DFT results

Rb$_4$CuAgP$_2$ (space group Cm)
functional: HSE06
calculated VBM–CBM gap: 1.8 eV

MoSe2 (space group P-6m2)
functional: HSE06+D3
calculated VBM–CBM gap: 1.5 eV
experiment: MoSe2 (2H, P63/mmc): band gap = 1.1 eV (indirect, bulk)

BaGd$_2$S$_3$ (space group C2/m)
functional: r²SCAN
calculated VBM–CBM gap: 0.0 eV

Y3Co2Sn3 (space group C2/m)
functional: HSE06
calculated VBM–CBM gap: 0.0 eV